Formula & Space group & System & Method & Result \\
\hline
AgAlTeSe & I212121 & at 300 kelvin & r2SCAN+rVV10 & lattice thermal conductivity κL 0.65 W m-1 K-1; monoisotopic lattice thermal conductivity 0.65 W m-1 K-1; phonon thermal conductivity for a grain size of 100 nm 0.55 W m-1 K-1; lattice thermal diffusivity (D_lat) 0.45 mm²/s; ρc_v 1.43 MJ/(m³ K); anharmonic phonon line width in % of frequency (heat-capacity-weighted average) 4.9 \\
EuPS3 & P21/c & at 600 kelvin & r²SCAN & phononic part of the thermal conductivity for heat flow along the crystallographic a axis 0.78 W m-1 K-1; LTC along the b-axis 0.89 W m-1 K-1; κL,c 0.91 W m-1 K-1 \\